Simulation summary

## ordered In₀.₅Al₀.₅As₀.₅P₀.₅ in Pmm2, -2% uniaxial strain along [100]
DFT (PBE) results
atomic volume: 24.6 Å³ per atom

## V2AgO4 in I41/amd, spins alternating (001) planes
DFT (PBE) results
atomic volume: 11.7 Å³ per atom